| compound | system | functional | remark | result |
|---|---|---|---|---|
| InGaZnO4 in the amorphous state | hydroxyl's O at interstitial H (charge +1) | r²SCAN with half a core hole | such values missed their lab check; a learned potential made the glass; some sites aren't minima in HSE06; some sites include a lasting rearrangement of the glass | O K-edge XAS centroid (528–548 eV, 1 eV broadening, calibrated to the measured ZnO peak), averaged over the 7 sites bonded to 1 Ga and 2 Zn 540.36 eV; O K-edge XAS centroid (528–548 eV, 1 eV broadening, calibrated to the measured ZnO peak), averaged over the 6 sites bonded to 2 In and 1 Ga 540.02 eV; O K-edge XAS centroid (528–548 eV, 1 eV broadening, calibrated to the measured ZnO peak), averaged over the 4 sites bonded to 2 In and 1 Zn 540.16 eV; centroid of the O K-edge X-ray absorption spectrum between 528 and 548 eV, broadened by 1 eV, aligned to the experimental peak of ZnO and averaged over the 3 sites where O is coordinated by 3 In 539.74 eV; O K-edge XAS centroid (528–548 eV, 1 eV broadening, calibrated to the measured ZnO peak), averaged over the 8 sites bonded to 1 In and 1 Ga 540.19 eV; O K-edge NEXAFS centroid position (528 to 548 eV, broadened by 1 eV, energy axis calibrated on the experimental ZnO peak, mean of the 8 absorbing sites with a first coordination shell of 1 In, 1 Ga and 1 Zn) 540.06 eV |
| amorphous In-Ga oxide (In:Ga = 3:1) | hydroxyl's O at interstitial H (charge +1) | r²SCAN with a full core hole | such values missed their lab check; a learned potential made the glass; some sites aren't minima in HSE06; some sites include a lasting rearrangement of the glass | spectral center of mass of the oxygen K-edge XAS within 528–548 eV, after 1 eV broadening and alignment to the measured ZnO peak, mean over 16 sites 539.34 eV; normalized first moment of the O K-edge XAS over 528–548 eV (1 eV broadening, energy axis aligned to the experimental ZnO peak, lowest of 16 sites) 538.91 eV; highest of 16 site-resolved oxygen K-edge absorption centroids (taken from 528 to 548 eV, spectra broadened by 1 eV and calibrated to the experimental ZnO peak) 540.26 eV; O K-edge centroid scatter (1σ, 16 sites) 0.36 eV; O K-edge XAS centroid (528–548 eV, 1 eV broadening, calibrated to the measured ZnO peak), averaged over the 4 sites bonded to 2 In and 1 Ga 539.58 eV; centroid of the O K-edge X-ray absorption spectrum between 528 and 548 eV, broadened by 1 eV, aligned to the experimental peak of ZnO and averaged over the 9 sites where O is coordinated by 3 In 539.22 eV |